Simulation summary

formula, space group, case, method, result
TiRh3, Pm-3m, +1.8% shear strain between [110] and [001], DFT-r2SCAN, ⟨dNN⟩ 2.688 Å; shortest Rh nearest-neighbour distance 2.688 Å; longest Rh–X distance (X = first-shell neighbor) 2.722 Å
Ca3GeO5, "P-43m, cubic", keeping the Sr3GeO5 lattice, DFT-HSE06, ⟨dNN⟩ 2.121 Å; average distance from the Ca site to its 6 nearest neighbors 2.567 Å